According to revPBE, CeFeCoGe2 in I-4m2 (+2% biaxial strain in the (001) plane) (remark: doubtful) has a D(E) averaged from about 0.2 eV below to about 0.2 eV above E_F of 1.135 states/eV per atom.
At the DFT (LDA) level, Sn2SSeTe2 in P3m1 shows a D(E) averaged from about 0.2 eV below to about 0.2 eV above E_F of 0.564 states/eV per atom.
At the DFT (PBE) level, Mn2PtPdNi4 in Pmmm shows a D(E) averaged from about 0.2 eV below to about 0.2 eV above E_F of 0.814 states/eV per atom, a spin polarization P close to the Fermi level of 3.84 % and a maximum spin magnetic moment on a single atom of 3.776 μ_B.
At the DFT (r2SCAN) level, a 2D sheet of ZrSnSe4 (+2% in-plane uniaxial strain perpendicular to the shortest lattice vector, other dimensions fixed) shows a D(E) averaged from about 0.2 eV below to about 0.2 eV above E_F of 0.163 states/eV per atom.
At the vdW-DF-cx level, hexagonal Mg7Li in #187 shows a D(E) averaged from about 0.2 eV below to about 0.2 eV above E_F of 0.383 states/eV per atom.
According to DFT (PBE), tetragonal EuNi2As2 in #139 ((001) in-plane biaxial strain of +1.6%, no out-of-plane cell relaxation) (remark: doubtful) has a D(E) averaged from about 0.2 eV below to about 0.2 eV above E_F of 0.973 states/eV per atom and a spin polarization P close to the Fermi level of 48.15 %.
At the DFT (PBE) level, hexagonal InN in #187 (3 GPa) shows a D(E) averaged from about 0.2 eV below to about 0.2 eV above E_F of 0.167 states/eV per atom, an average band velocity magnitude at E_F of 3.991 10⁵ m/s and an enthalpy difference with respect to wurtzite of 530.4 meV atom⁻¹.
At the TPSS level, CSi3 in P3m1 shows a D(E) averaged from about 0.2 eV below to about 0.2 eV above E_F of 0.209 states/eV per atom and an average band velocity magnitude at E_F of 5.210 10⁵ m/s.
At the DFT (PBEsol) level, cubic Y3PbC in #221 shows a D(E) averaged from about 0.2 eV below to about 0.2 eV above E_F of 0.437 states/eV per atom, a modulus of rigidity (Hill average) of 64.54 GPa, an isotropic Young's modulus in the Voigt–Reuss–Hill (VRH) scheme of 154.5 GPa, a single-crystal elastic constant C11 of 186.1 GPa, a single-crystal elastic constant C12 of 34.28 GPa and a single-crystal elastic constant C44 of 57.90 GPa.
According to PBE+D3(BJ), trigonal LiTi3Se6 in #164 (biaxially strained by -1.2% in the (0001) plane) has a D(E) averaged from about 0.2 eV below to about 0.2 eV above E_F of 0.407 states/eV per atom, an elastic strain energy of 2.711 meV atom⁻¹ and an average in-plane stress (tensile positive) of -1.779 GPa.
At the DFT (PBEsol) level, MgSiN2 in P-6m2 (on the lattice of MgGeN2) (remark: doubtful) shows a D(E) averaged from about 0.2 eV below to about 0.2 eV above E_F of 0.047 states/eV per atom.
According to revTPSS, rhombohedral MnSbO3 in #160 (biaxially strained by -2% in the (0001) plane) (remark: doubtful) has a D(E) averaged from about 0.2 eV below to about 0.2 eV above E_F of 0.132 states/eV per atom and a spin polarization P close to the Fermi level of 99.99 %.
According to DFT (PBE), ZrReS4 in P-6m2 (on the lattice of MoReS4) has a D(E) averaged from about 0.2 eV below to about 0.2 eV above E_F of 0.831 states/eV per atom.
At the rSCAN level, orthorhombic HfZrCr3N5 in #44 (cell parameters taken from HfZrTi3N5) shows a D(E) averaged from about 0.2 eV below to about 0.2 eV above E_F of 0.256 states/eV per atom, a spin polarization P close to the Fermi level of 9.97 % and a maximum spin magnetic moment on a single atom of 3.044 μ_B.
At the DFT (r2SCAN) level, ScAu2NiO4 in P-3m1 (remark: not the ground state) shows a D(E) averaged from about 0.2 eV below to about 0.2 eV above E_F of 0.341 states/eV per atom, a spin polarization P close to the Fermi level of 80.99 % and a maximum spin magnetic moment on a single atom of 1.227 μ_B.
At the rev-vdW-DF2 level, HfZr2WC4 in Cm (+1% uniaxial strain along [001]) shows a D(E) averaged from about 0.2 eV below to about 0.2 eV above E_F of 0.299 states/eV per atom.